[RPBE molecular dynamics] (0001)-oriented graphite, one impact of a neutral 14 eV Ar atom, incident angle 60° (0° = normal), undeflected path 1.79 Å from one C and 1.37 Å from a second, both in the topmost layer, sample at 0 K (remark: not checked against measurements; the slab relaxed to another structure in this functional; one trajectory, not a mean): maximum penetration depth of Ar below the topmost surface atom (negative if above it) = -1.91 Å, greatest recoil energy of any of the slab's atoms = 0.66 eV